Task: estimate the MS-PBEl result for Cs2Rb2AsI [Cm] (remark: doubtful: it includes the strain energy of another functional's geometry).
Answer: mixing enthalpy with respect to R-3m Cs4AsI and R-3m Rb4AsI 3.873 meV per atom